{"formula": "free-standing HfO2 slab (parent phase: monoclinic P21/c, orientation: (111), cation layers: 5)", "case": "O adatoms bound as peroxide, 1 per 49 Å² on each surface", "xc": "r2SCAN+rVV10", "remark": "not checked against measurements; rough", "energy of a triplet state above the singlet [eV]": 3.3}
{"formula": "free-standing (011) slab of polar orthorhombic (Pca21) ZrO2 with 8 cation layers", "case": "spontaneous polarization along c, positive termination gains 1 Cl⁻ and negative termination gains 1 H⁺, both per 38 Å²", "xc": "r2SCAN+rVV10", "remark": "not checked against measurements; rough", "energy of a triplet state above the singlet [eV]": 4.3}